Calculated properties

- CaZnC2O6 in R-3, no. 148: DFT-PBE enthalpy of mixing ΔH_mix from the R-3c end members CaCO3 and ZnCO3 -0.767 meV atom⁻¹